Simulation summary

HSE06 predicts that ordered Ga₀.₇₅Al₀.₂₅P₀.₅Sb₀.₅ (space group Pmm2) has a formation energy of -0.34 eV per atom.
LAK gives TaLi₃S₃Te (space group R3m) (remark: doubtful: it includes the strain energy of another functional's geometry) a formation energy of -1.25 eV per atom.